Simulation summary

* FeKCl4 (001) (space group #14), 9.7 Å film: r²SCAN magnetization M 0.83 μB/atom
* 312 MAX phase Hf3C2Sn: r²SCAN DOS near EF (about ±0.4 eV) 0.237 states/eV per atom
* PtGa2In6O8 (space group #225), Pb(Ga), 1 in 4: r²SCAN cell length a 10.16 Å, average of the 4 shortest interatomic distances from the doping site 2.386 Å, change in cell volume per atom 3.966 %
* Ca2LaNi (space group P4mm): MACE-MPA-0 (machine-learned potential) wavenumber of the lowest-lying optical phonon at the Brillouin zone centre (negative if imaginary) 48.50 cm-1
* Sb4O5Cl2 (space group P21/c), Br substituting for Cl, 1 in 8: r2SCAN+rVV10 (remark: doubtful: it includes the strain energy of another functional's geometry) substitution energy 0.31 eV
* Al3Ga2Hf (space group #115): HSE06 volume 18.0 Å3/atom
* AlIn3Cu2 (space group Fmm2): PBEsol formation energy -0.01 eV atom⁻¹
* SnLiRbF6 (space group #149): SOGGA (remark: doubtful: it includes the strain energy of another functional's geometry) formation energy -2.73 eV atom⁻¹
* CoHf3Ge2 (001) (space group #62), 15.4 Å film: HISS DOS near EF (about ±0.2 eV) 0.433 states/eV per atom
* MgAu4Zn2Al (space group R-3m): PBEsol wavenumber of the lowest-lying optical phonon at the Brillouin zone centre (negative if imaginary) 40.76 cm-1
* PtTe5 (100) (space group #10), 20.4 Å film: rVV10 (remark: doubtful: it includes the strain energy of another functional's geometry) surface energy per unit area 0.42 J m⁻²
* NbP2 (010) (space group #12), 6.5 Å film: vdW-DF3-opt2 (remark: doubtful) workfunction 4.84 eV
* RbBrCl2 (space group R-3m), neutral Rb vacancy, 48-atom cell, from the pure elements: r2SCAN+D3(BJ) (remark: doubtful: it includes the strain energy of another functional's geometry) formation energy 5.55 eV
* Sc4S5Se (010) (space group #12), 7.4 Å film: rev-vdW-DF2 IP 6.29 eV
* LuLaO3 (space group #148): r²SCAN formation energy -3.77 eV atom⁻¹
* ZnAuSrSi2 (100) (space group #119), 8.5 Å film: LDA DOS near EF (about ±0.2 eV) 0.364 states/eV per atom